DFT results

Within ωB97X-D3(BJ), gaseous HfCl(NMe2)2⁻ (singlet, anion of: chlorobis(dimethylamido)hafnium) is found to have a q_Hirshfeld(Hf) of 0.11 e, a q_Hirshfeld(Cl) of -0.38 e and a sum of Hirshfeld atomic charges within each NMe2 ligand of -0.37 e.

gaseous HfCp (name: (cyclopentadienyl)hafnium) was studied in ωB97X-D3(BJ), where its q_Hirshfeld(Hf) equals 0.15 e, its sum of Hirshfeld atomic charges over the C5H5 ligand equals -0.15 e, its Hirshfeld spin on Hf equals 0.82 and its Hirshfeld spin on Cp equals 0.18.

Within ωB97X-D3(BJ), gaseous HfCl3(NiPr2) (name: trichloro(diisopropylamido)hafnium) is found to have a q_Hirshfeld(Hf) of 0.63 e, a Hirshfeld q_min(Cl) of -0.22 e, a most positive Hirshfeld charge on a single Cl atom of -0.19 e and a Hirshfeld charge on the diisopropylamido ligand of -0.01 e.

Within ωB97X-D3(BJ), gaseous HfCl3(OH)⁻ (doublet, anion of: trichloro(hydroxo)hafnium) is found to have a q_Hirshfeld(Hf) of 0.37 e, a Hirshfeld q_min(Cl) of -0.37 e, a most positive Hirshfeld charge on a single Cl atom of -0.35 e, a Hirshfeld charge on the OH ligand of -0.28 e, a Hirshfeld spin on Hf of 0.87 and a lowest spin population on an individual chlorine atom from Hirshfeld analysis of 0.03.

Within ωB97X-D3(BJ), gaseous HfCl3(NEt2) (name: trichloro(diethylamido)hafnium) is found to have a q_Hirshfeld(Hf) of 0.64 e, a Hirshfeld q_min(Cl) of -0.22 e, a most positive Hirshfeld charge on a single Cl atom of -0.19 e and a diethylamido (NEt2) Hirshfeld group charge of -0.02 e.

Within ωB97X-D3(BJ), gaseous Hf(SH)3 (name: tris(sulfanyl)hafnium) is found to have a q_Hirshfeld(Hf) of 0.47 e, a Hirshfeld charge of each hydrosulphide ligand of -0.16 e, a Hirshfeld spin on Hf of 0.92, a lowest Hirshfeld spin population on one sulfanyl ligand of 0.02 and a highest Hirshfeld spin population on one sulfanyl ligand of 0.05.

gaseous HfCl4(SMe2)⁻ (doublet, anion of: tetrachloro(dimethyl sulfide)hafnium) was studied in ωB97X-D3(BJ), where its q_Hirshfeld(Hf) equals 0.30 e, its Hirshfeld q_min(Cl) equals -0.35 e, its most positive Hirshfeld charge on a single Cl atom equals -0.32 e, its Hirshfeld charge on the dimethyl sulfide ligand equals 0.06 e, its Hirshfeld spin on Hf equals 0.74 and its lowest spin population on an individual chlorine atom from Hirshfeld analysis equals 0.03.

gaseous HfH2F⁻ (singlet, anion of: fluorodihydridohafnium) was studied in ωB97X-D3(BJ), where its q_Hirshfeld(Hf) equals -0.14 e, its net charge on each H atom from Hirshfeld population analysis equals -0.27 e and its q_Hirshfeld(F) equals -0.33 e.

Within ωB97X-D3(BJ), gaseous HfCl2(NMe2)2 (name: dichlorobis(dimethylamido)hafnium) is found to have a q_Hirshfeld(Hf) of 0.66 e, a net charge on each Cl atom from Hirshfeld population analysis of -0.25 e and a sum of Hirshfeld atomic charges within each NMe2 ligand of -0.08 e.

gaseous Hf(OMe)4(AsH3)⁻ (doublet, rearranged, anion of: (arsine)tetramethoxohafnium) was studied in ωB97X-D3(BJ), where its q_Hirshfeld(Hf) equals 0.64 e and its Hirshfeld spin on Hf equals 0.15.

gaseous HfF4(thf)⁺ (doublet, in loosely held pieces, cation of: tetrafluoro(tetrahydrofuran)hafnium) was studied in ωB97X-D3(BJ), where its q_Hirshfeld(Hf) equals 1.09 e, its Hirshfeld q_min(F) equals -0.26 e, its most positive Hirshfeld charge on a single F atom equals -0.24 e, its Hirshfeld spin on Hf equals 0.00 and its Hirshfeld spin population on each F atom equals 0.00.

gaseous HfCl2(OMe)2 (name: dichlorodimethoxohafnium) was studied in ωB97X-D3(BJ), where its q_Hirshfeld(Hf) equals 0.77 e, its net charge on each Cl atom from Hirshfeld population analysis equals -0.23 e and its net charge of each methoxo ligand from Hirshfeld analysis equals -0.15 e.

gaseous HfCl2Br2⁺ (doublet, cation of: dibromodichlorohafnium) was studied in ωB97X-D3(BJ), where its q_Hirshfeld(Hf) equals 0.77 e, its net charge on each Cl atom from Hirshfeld population analysis equals -0.06 e, its net charge on each Br atom from Hirshfeld population analysis equals 0.17 e, its Hirshfeld spin on Hf equals -0.01, its Hirshfeld spin population on each Cl atom equals 0.00 and its Hirshfeld spin population on each Br atom equals 0.50.

gaseous HfCl2Br (name: bromodichlorohafnium) was studied in ωB97X-D3(BJ), where its q_Hirshfeld(Hf) equals 0.54 e, its net charge on each Cl atom from Hirshfeld population analysis equals -0.19 e, its q_Hirshfeld(Br) equals -0.17 e, its Hirshfeld spin on Hf equals 0.95, its Hirshfeld spin population on each Cl atom equals 0.02 and its Hirshfeld spin on Br equals 0.02.

gaseous HfH2F2 (name: difluorodihydridohafnium) was studied in ωB97X-D3(BJ), where its q_Hirshfeld(Hf) equals 0.87 e, its net charge on each H atom from Hirshfeld population analysis equals -0.18 e and its net charge on each F atom from Hirshfeld population analysis equals -0.26 e.

gaseous HfFCl2 (name: dichlorofluorohafnium) was studied in ωB97X-D3(BJ), where its q_Hirshfeld(Hf) equals 0.67 e, its q_Hirshfeld(F) equals -0.26 e, its net charge on each Cl atom from Hirshfeld population analysis equals -0.20 e, its Hirshfeld spin on Hf equals 0.95, its Hirshfeld spin on F equals 0.01 and its Hirshfeld spin population on each Cl atom equals 0.02.

Within ωB97X-D3(BJ), gaseous HfCp2Cl2⁺ (doublet, cation of: dichlorobis(cyclopentadienyl)hafnium) is found to have a q_Hirshfeld(Hf) of 0.53 e, a least positive Hirshfeld charge on one cyclopentadienyl ligand of 0.33 e, a most positive Hirshfeld charge on one cyclopentadienyl ligand of 0.46 e, a net charge on each Cl atom from Hirshfeld population analysis of -0.16 e, a Hirshfeld spin on Hf of 0.01 and a lowest Hirshfeld spin population on one cyclopentadienyl ligand of 0.31.

Within ωB97X-D3(BJ), gaseous HfCl4(PH3)⁻ (doublet, anion of: tetrachloro(phosphine)hafnium) is found to have a q_Hirshfeld(Hf) of 0.30 e, a Hirshfeld q_min(Cl) of -0.34 e, a most positive Hirshfeld charge on a single Cl atom of -0.33 e, a Hirshfeld charge of the phosphine ligand of 0.03 e, a Hirshfeld spin on Hf of 0.63 and a lowest spin population on an individual chlorine atom from Hirshfeld analysis of 0.02.

gaseous Hf(MeCp)2Me⁺ (singlet, cation of: methylbis(methylcyclopentadienyl)hafnium) was studied in ωB97X-D3(BJ), where its q_Hirshfeld(Hf) equals 0.72 e, its Hirshfeld charge on each methylcyclopentadienyl ligand equals 0.22 e and its Hirshfeld charge of the methyl ligand equals -0.17 e.

Within ωB97X-D3(BJ), gaseous Hf(OtBu)3⁻ (singlet, anion of: tris(tert-butoxo)hafnium) is found to have a q_Hirshfeld(Hf) of 0.20 e and a Hirshfeld charge on each tert-butoxo ligand of -0.40 e.

Within ωB97X-D3(BJ), gaseous HfCl4(AsH3)⁻ (doublet, anion of: (arsine)tetrachlorohafnium) is found to have a q_Hirshfeld(Hf) of 0.30 e, a Hirshfeld q_min(Cl) of -0.34 e, a most positive Hirshfeld charge on a single Cl atom of -0.33 e, a Hirshfeld charge on the arsine ligand of 0.03 e, a Hirshfeld spin on Hf of 0.67 and a lowest spin population on an individual chlorine atom from Hirshfeld analysis of 0.02.

gaseous Hf(iPr)(OMe)3⁺ (doublet, cation of: isopropyltrimethoxohafnium) was studied in ωB97X-D3(BJ), where its q_Hirshfeld(Hf) equals 0.89 e, its Hirshfeld partial charge of the i-Pr group equals 0.46 e, its net charge of each methoxo ligand from Hirshfeld analysis equals -0.12 e, its Hirshfeld spin on Hf equals 0.15, its Hirshfeld spin population on the isopropyl ligand equals 0.83 and its Hirshfeld spin population per methoxide ligand equals 0.

Within ωB97X-D3(BJ), gaseous Hf(NMe2)2(OH)2⁺ (doublet, cation of: bis(dimethylamido)dihydroxohafnium) is found to have a q_Hirshfeld(Hf) of 0.90 e, a min. Hirshfeld charge, single NMe2 ligand of 0.06 e, a most positive Hirshfeld fragment charge of a dimethylamido (NMe2) ligand of 0.38 e, a Hirshfeld charge per hydroxo ligand of -0.17 e, a Hirshfeld spin on Hf of -0.04 and a minimum Hirshfeld spin population on a single dimethylamido ligand of 0.21.

gaseous HfCl2(NEt2)⁻ (singlet, anion of: dichloro(diethylamido)hafnium) was studied in ωB97X-D3(BJ), where its q_Hirshfeld(Hf) equals 0.04 e, its net charge on each Cl atom from Hirshfeld population analysis equals -0.35 e and its diethylamido (NEt2) Hirshfeld group charge equals -0.34 e.